SCAN run on TiIr2PtSi4 (No. 6), -3% strain applied along the [010] axis finished: calculated electronic band gap = 0.00 eV